Relaxed structures from a DFT study of interstitial N at the perfect basal screw dislocation in GaN (P63mc)

They can include metastable forms and reference structures, such as a clean host or a free molecule. Learned potentials proposed many of the starting structures, and made any amorphous part.

The defect in the perfect supercell (Ga288N289, charge +1, net moment 2 μB), relaxed in r2SCAN:
577
Lattice="16.5425 -15.5511 0 16.5425 15.5511 0 0 0 12.7345" pbc="T T T"
N 18.339 -13.617 0.008
Ga 14.681 -12.967 0.004
N 14.682 -11.013 0.005
N 20.122 -11.031 0.045
Ga 12.844 -10.373 0.003
Ga 18.292 -10.374 0.03
N 12.853 -8.419 0.002
N 18.364 -8.422 0.002
N 23.92 -8.347 0.043
Ga 9.179 -7.781 0.002
Ga 14.688 -7.78 0.002
Ga 20.2 -7.771 0.012
N 9.181 -5.826 0.002
N 14.695 -5.828 0.002
N 20.21 -5.829 0.001
N 25.736 -5.799 0.002
Ga 7.342 -5.192 0.002
Ga 12.856 -5.19 0.002
Ga 18.367 -5.187 0.001
Ga 23.887 -5.186 0
N 7.342 -3.234 0.002
N 12.858 -3.236 0.001
N 18.372 -3.237 0.001
N 23.884 -3.236 0
N 29.396 -3.233 0.002
Ga 3.654 -2.626 0.013
Ga 9.186 -2.609 0.002
Ga 14.696 -2.599 0.002
Ga 20.208 -2.594 0
Ga 25.722 -2.59 0.003
N 3.642 -0.676 0.023
N 9.189 -0.652 0.002
N 14.697 -0.646 0.001
N 20.209 -0.644 0
N 25.72 -0.64 0.002
N 31.23 -0.646 0.002
Ga 1.806 -0.021 0.007
Ga 7.353 -0.05 0.022
Ga 12.861 -0.009 0.002
Ga 18.372 -0.006 0.001
Ga 23.883 -0.001 0.001
Ga 29.393 -0.003 0.002
N 7.347 1.924 0.006
N 12.861 1.946 0.001
N 18.373 1.946 0.001
N 23.882 1.95 0.001
N 29.389 1.949 0.002
Ga 3.627 2.555 0.01
Ga 9.191 2.581 0.002
Ga 14.703 2.583 0.002
Ga 20.21 2.586 0.001
Ga 25.719 2.589 0.001
N 9.277 4.54 0.04
N 14.709 4.537 0.002
N 20.212 4.539 0.001
N 25.72 4.542 0.001
Ga 12.88 5.179 0.004
Ga 18.377 5.176 0.002
Ga 23.883 5.179 0.001
N 12.864 7.132 0.003
N 18.373 7.129 0.002
N 23.885 7.133 0.001
Ga 9.228 7.818 0.009
Ga 14.704 7.77 0.002
Ga 20.21 7.767 0.001
N 14.696 9.722 0.002
N 20.208 9.722 0.002
Ga 12.862 10.367 0.003
Ga 18.366 10.352 0.002
N 18.359 12.304 0.003
Ga 14.692 12.952 0.002
Ga 7.545 5.309 0.223
N 15.597 -13.608 1.597
Ga 17.429 -12.974 1.602
N 11.931 -11.01 1.595
N 17.416 -11.02 1.616
Ga 15.584 -10.373 1.604
Ga 21.121 -10.366 1.587
N 10.097 -8.418 1.593
N 15.608 -8.42 1.594
N 21.133 -8.418 1.591
Ga 11.934 -7.781 1.594
Ga 17.443 -7.778 1.598
Ga 22.959 -7.741 1.62
N 6.425 -5.828 1.594
N 11.938 -5.827 1.593
N 17.452 -5.828 1.593
N 22.963 -5.805 1.6
Ga 10.1 -5.192 1.595
Ga 15.612 -5.189 1.594
Ga 21.123 -5.177 1.596
Ga 26.651 -5.172 1.601
N 4.584 -3.246 1.599
N 10.101 -3.237 1.595
N 15.615 -3.237 1.593
N 21.126 -3.231 1.593
N 26.642 -3.226 1.596
Ga 6.419 -2.611 1.598
Ga 11.941 -2.6 1.594
Ga 17.453 -2.597 1.593
Ga 22.965 -2.593 1.592
Ga 28.48 -2.591 1.594
N 0.896 -0.651 1.6
N 6.417 -0.654 1.601
N 11.941 -0.645 1.594
N 17.454 -0.646 1.593
N 22.965 -0.643 1.592
N 28.476 -0.641 1.594
Ga 4.578 -0.017 1.595
Ga 10.107 -0.01 1.597
Ga 15.617 -0.008 1.593
Ga 21.127 -0.004 1.593
Ga 26.638 -0.001 1.593
Ga 32.144 -0.01 1.596
N 4.584 1.947 1.587
N 10.103 1.946 1.594
N 15.617 1.945 1.593
N 21.128 1.948 1.593
N 26.636 1.95 1.593
Ga 6.421 2.582 1.587
Ga 11.95 2.579 1.596
Ga 17.456 2.584 1.593
Ga 22.964 2.588 1.593
Ga 28.472 2.588 1.594
N 6.435 4.548 1.585
N 11.983 4.533 1.606
N 17.46 4.537 1.593
N 22.966 4.541 1.593
Ga 10.175 5.185 1.635
Ga 15.626 5.176 1.594
Ga 21.13 5.178 1.593
Ga 26.636 5.18 1.594
N 10.118 7.138 1.601
N 15.618 7.129 1.594
N 21.129 7.132 1.593
Ga 11.959 7.779 1.599
Ga 17.456 7.767 1.594
Ga 22.967 7.768 1.593
N 11.942 9.729 1.595
N 17.451 9.719 1.595
Ga 15.615 10.36 1.594
Ga 21.128 10.352 1.596
N 15.608 12.313 1.595
Ga 17.445 12.947 1.596
N 18.367 -13.606 3.185
Ga 14.682 -12.966 3.189
N 14.679 -11.013 3.193
N 20.212 -11.012 3.18
Ga 12.844 -10.372 3.188
Ga 18.364 -10.376 3.187
N 12.853 -8.419 3.186
N 18.37 -8.423 3.184
N 23.89 -8.418 3.189
Ga 9.179 -7.781 3.185
Ga 14.689 -7.78 3.187
Ga 20.204 -7.779 3.187
N 9.181 -5.827 3.186
N 14.695 -5.828 3.185
N 20.209 -5.829 3.185
N 25.724 -5.822 3.185
Ga 7.343 -5.193 3.186
Ga 12.856 -5.19 3.185
Ga 18.369 -5.188 3.186
Ga 23.889 -5.173 3.19
N 7.343 -3.238 3.187
N 12.858 -3.236 3.185
N 18.372 -3.237 3.185
N 23.885 -3.227 3.186
N 29.397 -3.234 3.186
Ga 3.663 -2.603 3.187
Ga 9.181 -2.6 3.186
Ga 14.697 -2.599 3.185
Ga 20.208 -2.593 3.186
Ga 25.723 -2.587 3.187
N 3.662 -0.646 3.186
N 9.179 -0.643 3.185
N 14.698 -0.647 3.185
N 20.209 -0.643 3.185
N 25.72 -0.638 3.185
N 31.229 -0.645 3.188
Ga 1.821 -0.011 3.186
Ga 7.343 -0.008 3.187
Ga 12.862 -0.01 3.187
Ga 18.372 -0.006 3.185
Ga 23.882 -0.001 3.185
Ga 29.392 -0.004 3.186
N 12.862 1.944 3.187
N 18.373 1.946 3.185
N 29.39 1.948 3.187
N 7.341 1.952 3.179
N 23.881 1.95 3.185
Ga 3.66 2.583 3.185
Ga 9.185 2.584 3.185
Ga 14.704 2.582 3.186
Ga 20.211 2.586 3.184
Ga 25.718 2.589 3.185
N 9.188 4.543 3.187
N 14.715 4.536 3.19
N 20.214 4.539 3.184
N 25.719 4.542 3.185
Ga 7.348 5.182 3.21
Ga 12.888 5.179 3.196
Ga 18.379 5.176 3.184
Ga 23.882 5.179 3.185
N 12.868 7.131 3.189
N 18.374 7.129 3.185
N 23.884 7.132 3.185
Ga 9.189 7.78 3.188
Ga 14.706 7.771 3.187
Ga 20.211 7.767 3.186
N 14.697 9.723 3.186
N 20.208 9.72 3.187
Ga 12.861 10.366 3.187
Ga 18.371 10.358 3.186
N 18.369 12.313 3.186
Ga 14.691 12.953 3.186
N 15.609 -13.604 4.777
Ga 17.445 -12.969 4.777
N 11.926 -11.011 4.777
N 17.449 -11.015 4.777
Ga 15.606 -10.374 4.777
Ga 21.121 -10.372 4.777
N 10.097 -8.418 4.777
N 15.612 -8.421 4.777
N 21.13 -8.42 4.777
Ga 11.933 -7.78 4.777
Ga 17.448 -7.782 4.777
Ga 22.966 -7.772 4.777
N 6.423 -5.828 4.777
N 11.937 -5.827 4.777
N 17.452 -5.831 4.777
N 22.967 -5.823 4.777
Ga 10.1 -5.19 4.777
Ga 15.613 -5.19 4.777
Ga 21.127 -5.184 4.777
Ga 26.646 -5.182 4.777
N 4.585 -3.236 4.777
N 10.1 -3.235 4.777
N 15.616 -3.238 4.777
N 21.128 -3.235 4.777
N 26.64 -3.232 4.777
Ga 6.422 -2.6 4.777
Ga 11.939 -2.6 4.777
Ga 17.452 -2.597 4.777
Ga 22.964 -2.588 4.777
Ga 28.478 -2.593 4.777
N 0.904 -0.646 4.777
N 6.421 -0.642 4.777
N 11.938 -0.645 4.777
N 17.454 -0.646 4.777
N 22.964 -0.639 4.777
N 28.474 -0.642 4.777
Ga 4.581 -0.01 4.777
Ga 10.102 -0.008 4.777
Ga 15.618 -0.009 4.777
Ga 21.127 -0.002 4.777
Ga 26.637 0 4.777
Ga 32.15 -0.008 4.777
N 4.582 1.947 4.777
N 10.101 1.948 4.777
N 15.619 1.944 4.777
N 21.127 1.949 4.777
N 26.635 1.951 4.777
Ga 6.42 2.577 4.777
Ga 11.945 2.583 4.777
Ga 17.458 2.584 4.777
Ga 22.964 2.588 4.777
Ga 28.47 2.588 4.777
N 6.418 4.534 4.777
N 11.948 4.539 4.777
N 17.465 4.536 4.777
N 22.966 4.54 4.777
Ga 10.115 5.181 4.777
Ga 15.634 5.177 4.777
Ga 21.13 5.177 4.777
Ga 26.634 5.18 4.777
N 10.106 7.133 4.777
N 15.622 7.13 4.777
N 21.129 7.13 4.777
Ga 11.948 7.774 4.777
Ga 17.459 7.769 4.777
Ga 22.966 7.768 4.777
N 11.939 9.725 4.777
N 17.453 9.722 4.777
Ga 15.617 10.362 4.777
Ga 21.128 10.359 4.777
N 15.612 12.314 4.777
Ga 17.448 12.951 4.777
Ga 7.349 5.182 6.344
N 18.367 -13.606 6.369
Ga 14.682 -12.966 6.365
N 14.679 -11.013 6.361
N 20.212 -11.012 6.373
Ga 12.844 -10.372 6.365
Ga 18.364 -10.376 6.366
N 12.853 -8.419 6.368
N 18.37 -8.423 6.37
N 23.89 -8.418 6.365
Ga 9.179 -7.781 6.368
Ga 14.689 -7.78 6.367
Ga 20.204 -7.779 6.366
N 9.181 -5.827 6.368
N 14.695 -5.828 6.368
N 20.209 -5.829 6.369
N 25.724 -5.822 6.369
Ga 7.343 -5.193 6.367
Ga 12.856 -5.19 6.368
Ga 18.369 -5.188 6.368
Ga 23.889 -5.173 6.364
N 7.343 -3.238 6.367
N 12.858 -3.236 6.368
N 18.372 -3.237 6.369
N 23.885 -3.227 6.367
N 29.397 -3.234 6.368
Ga 3.663 -2.603 6.367
Ga 9.181 -2.6 6.368
Ga 14.697 -2.599 6.368
Ga 20.208 -2.593 6.368
Ga 25.723 -2.587 6.367
N 3.662 -0.646 6.367
N 9.179 -0.643 6.369
N 14.698 -0.647 6.368
N 20.209 -0.643 6.369
N 25.72 -0.638 6.368
N 31.229 -0.645 6.366
Ga 1.821 -0.011 6.368
Ga 7.343 -0.008 6.366
Ga 12.862 -0.01 6.367
Ga 18.372 -0.006 6.369
Ga 23.882 -0.001 6.369
Ga 29.392 -0.004 6.367
N 12.863 1.944 6.366
N 18.373 1.946 6.369
N 23.881 1.95 6.369
N 29.39 1.948 6.367
N 7.341 1.952 6.374
Ga 3.66 2.583 6.369
Ga 9.185 2.584 6.368
Ga 14.704 2.582 6.367
Ga 20.211 2.586 6.369
Ga 25.718 2.589 6.369
N 9.188 4.543 6.367
N 14.715 4.536 6.364
N 20.214 4.539 6.369
N 25.719 4.542 6.369
Ga 12.888 5.179 6.357
Ga 18.379 5.176 6.369
Ga 23.882 5.179 6.369
N 12.868 7.131 6.364
N 18.374 7.129 6.369
N 23.884 7.132 6.369
Ga 9.189 7.78 6.365
Ga 14.706 7.771 6.367
Ga 20.211 7.767 6.368
N 14.697 9.723 6.367
N 20.208 9.72 6.367
Ga 12.861 10.366 6.366
Ga 18.371 10.358 6.368
N 18.369 12.312 6.368
Ga 14.691 12.953 6.367
N 17.416 -11.02 7.937
Ga 22.959 -7.741 7.933
N 11.983 4.533 7.947
Ga 10.175 5.185 7.919
N 15.597 -13.608 7.957
Ga 17.429 -12.974 7.952
N 11.931 -11.01 7.959
Ga 15.584 -10.373 7.95
Ga 21.121 -10.366 7.966
N 10.097 -8.418 7.96
N 15.608 -8.42 7.959
N 21.133 -8.417 7.963
Ga 11.934 -7.781 7.96
Ga 17.443 -7.778 7.956
N 6.425 -5.828 7.96
N 11.938 -5.827 7.96
N 17.452 -5.828 7.96
N 22.963 -5.805 7.954
Ga 10.1 -5.192 7.959
Ga 15.612 -5.189 7.96
Ga 21.123 -5.177 7.958
Ga 26.651 -5.172 7.953
N 4.584 -3.246 7.955
N 10.101 -3.237 7.958
N 15.615 -3.237 7.961
N 21.126 -3.231 7.961
N 26.642 -3.226 7.958
Ga 6.419 -2.611 7.955
Ga 11.941 -2.6 7.96
Ga 17.453 -2.597 7.96
Ga 22.965 -2.593 7.962
Ga 28.48 -2.591 7.96
N 0.896 -0.651 7.954
N 6.417 -0.654 7.952
N 11.941 -0.645 7.96
N 17.454 -0.646 7.961
N 22.965 -0.643 7.961
N 28.476 -0.641 7.96
Ga 4.579 -0.017 7.959
Ga 10.107 -0.01 7.956
Ga 15.617 -0.008 7.96
Ga 21.127 -0.004 7.961
Ga 26.638 -0.001 7.96
Ga 32.144 -0.01 7.957
N 4.584 1.947 7.966
N 10.103 1.946 7.96
N 15.617 1.945 7.96
N 21.128 1.948 7.961
N 26.636 1.95 7.96
Ga 6.421 2.582 7.967
Ga 11.95 2.579 7.958
Ga 17.456 2.584 7.96
Ga 22.964 2.588 7.961
Ga 28.472 2.588 7.959
N 6.435 4.548 7.969
N 17.46 4.537 7.96
N 22.966 4.541 7.961
Ga 15.626 5.176 7.959
Ga 21.13 5.178 7.961
Ga 26.636 5.18 7.96
N 10.118 7.138 7.953
N 15.618 7.129 7.96
N 21.129 7.132 7.961
Ga 11.959 7.779 7.954
Ga 17.456 7.767 7.959
Ga 22.967 7.768 7.96
N 11.942 9.729 7.959
N 17.451 9.719 7.958
Ga 15.615 10.36 7.959
Ga 21.128 10.352 7.958
N 15.608 12.313 7.959
Ga 17.445 12.947 7.957
Ga 7.545 5.309 9.33
N 18.339 -13.617 9.546
N 14.682 -11.013 9.549
N 20.122 -11.031 9.509
Ga 18.292 -10.374 9.524
N 23.92 -8.347 9.51
Ga 20.2 -7.771 9.542
Ga 3.654 -2.626 9.541
N 3.642 -0.676 9.53
Ga 1.806 -0.021 9.547
Ga 7.353 -0.05 9.532
N 7.347 1.923 9.548
Ga 3.627 2.555 9.543
N 9.277 4.54 9.514
Ga 12.88 5.179 9.55
Ga 9.228 7.818 9.545
Ga 14.681 -12.967 9.55
Ga 12.844 -10.373 9.551
N 12.853 -8.419 9.552
N 18.364 -8.422 9.551
Ga 9.179 -7.781 9.552
Ga 14.688 -7.78 9.551
N 9.181 -5.826 9.552
N 14.695 -5.828 9.552
N 20.21 -5.829 9.553
N 25.736 -5.799 9.552
Ga 7.342 -5.192 9.552
Ga 12.856 -5.19 9.552
Ga 18.367 -5.187 9.553
Ga 23.887 -5.186 9.554
N 7.342 -3.234 9.552
N 12.858 -3.236 9.552
N 18.372 -3.237 9.553
N 23.884 -3.236 9.554
N 29.396 -3.233 9.552
Ga 9.186 -2.609 9.552
Ga 14.696 -2.599 9.552
Ga 20.208 -2.594 9.554
Ga 25.722 -2.59 9.551
N 9.189 -0.652 9.551
N 14.697 -0.646 9.552
N 20.209 -0.644 9.553
N 25.72 -0.64 9.552
N 31.23 -0.646 9.551
Ga 12.861 -0.009 9.552
Ga 18.372 -0.006 9.552
Ga 23.883 -0.001 9.552
Ga 29.393 -0.003 9.552
N 12.861 1.946 9.552
N 18.373 1.946 9.552
N 23.882 1.95 9.552
N 29.389 1.949 9.551
Ga 9.191 2.581 9.552
Ga 14.703 2.583 9.552
Ga 20.21 2.586 9.552
Ga 25.719 2.589 9.552
N 14.709 4.537 9.552
N 20.212 4.539 9.552
N 25.72 4.542 9.552
Ga 18.377 5.176 9.552
Ga 23.883 5.179 9.552
N 12.864 7.132 9.55
N 18.373 7.129 9.552
N 23.885 7.133 9.553
Ga 14.704 7.77 9.551
Ga 20.21 7.767 9.552
N 14.696 9.722 9.551
N 20.208 9.722 9.552
Ga 12.862 10.367 9.551
Ga 18.366 10.352 9.552
N 18.359 12.304 9.55
Ga 14.692 12.952 9.551
N 15.596 -13.607 11.144
Ga 17.429 -12.975 11.144
N 11.931 -11.011 11.144
N 17.427 -11.017 11.144
Ga 15.586 -10.374 11.144
Ga 20.81 -10.341 11.144
N 10.097 -8.418 11.144
N 15.607 -8.421 11.144
N 21.126 -8.446 11.144
Ga 11.935 -7.781 11.144
Ga 17.441 -7.779 11.144
Ga 22.984 -7.807 11.144
N 22.968 -5.85 11.144
N 6.423 -5.826 11.144
N 11.939 -5.828 11.144
N 17.451 -5.829 11.144
Ga 10.101 -5.194 11.144
Ga 15.611 -5.189 11.144
Ga 21.132 -5.189 11.144
Ga 26.657 -5.164 11.144
N 4.579 -3.237 11.144
N 10.102 -3.239 11.144
N 15.615 -3.237 11.144
N 21.13 -3.24 11.144
N 26.644 -3.221 11.144
Ga 6.42 -2.608 11.144
Ga 11.941 -2.6 11.144
Ga 17.452 -2.597 11.144
Ga 22.966 -2.592 11.144
Ga 28.482 -2.589 11.144
N 0.899 -0.654 11.144
N 6.411 -0.637 11.144
N 11.939 -0.644 11.144
N 17.453 -0.646 11.144
N 22.965 -0.642 11.144
N 28.477 -0.639 11.144
Ga 4.523 -0.098 11.144
Ga 10.105 -0.01 11.144
Ga 15.617 -0.007 11.144
Ga 21.128 -0.003 11.144
Ga 26.638 -0.002 11.144
Ga 32.144 -0.01 11.144
N 4.481 1.839 11.144
N 15.617 1.945 11.144
N 21.128 1.948 11.144
N 26.636 1.95 11.144
N 10.102 1.952 11.144
Ga 6.343 2.249 11.144
Ga 11.949 2.586 11.144
Ga 17.456 2.585 11.144
Ga 22.965 2.588 11.144
Ga 28.472 2.587 11.144
N 5.917 4.165 11.144
N 11.962 4.54 11.144
N 17.459 4.537 11.144
N 22.966 4.541 11.144
N 6.96 4.882 11.144
Ga 10.141 5.191 11.144
Ga 15.626 5.176 11.144
Ga 21.13 5.178 11.144
Ga 26.636 5.18 11.144
N 10.108 7.142 11.144
N 15.617 7.129 11.144
N 21.129 7.131 11.144
Ga 11.957 7.777 11.144
Ga 17.455 7.765 11.144
Ga 22.966 7.769 11.144
N 11.943 9.727 11.144
N 17.45 9.717 11.144
Ga 15.614 10.359 11.144
Ga 21.126 10.356 11.144
N 15.607 12.312 11.144
Ga 17.445 12.943 11.144
